Formula & Space group & Theory & Calculated band gap E$_{g}$ [eV] \\
\hline
trigonal Cd$_{2}$Sb$_{2}$Sr & P$\bar{3}$m1 & HSE06 with spin-orbit coupling & 0.40 \\